Computed values

## Cs2Rh2NiS4 (Fmmm), (110) surface, 10.1 Å film
LDA results
net moment: 0.00 μB/atom

## TaCo6Ga (P4/mmm, No. 123)
r²SCAN results
net moment: 0.73 μB/atom

## UCu2P2 (P-3m1, No. 164), (11-20) face, 3.8-Å-thick slab
HSE06 results
net moment: 0.40 μB/atom

## RhNi3Pd2 (P4/mmm, No. 123)
BEEF-vdW results
net moment: 0.60 μB/atom

## Co2Cu2Ni (C2/m, No. 12)
r2SCAN+rVV10 results
net moment: 0.87 μB/atom

## VMoF6 (R-3, No. 148)
r2SCAN+rVV10 results
net moment: 0.62 μB/atom

## matlockite-type cerium oxychloride, (100) face, 4.0-Å-thick slab
r²SCAN results
net moment: 0.33 μB/atom

## RuIr4Co3 (P4/mmm)
vdW-DF-cx results
net moment: 0.43 μB/atom

## full-Heusler FeCo2Ga, (110) face, 8.0-Å-thick slab
HSE06 results
net moment: 1.55 μB/atom

## NpOS (P4/nmm, No. 129)
PBEsol results
net moment: 1.00 μB/atom

## Mn3N2 (manganese(II) nitride), (101)-oriented film, ~11 Å thick
vdW-DF-C09 results
remark: not the ground state
net moment: 0.95 μB/atom

## FeMo3B4 (Pm, No. 6)
HISS results
net moment: 0.49 μB/atom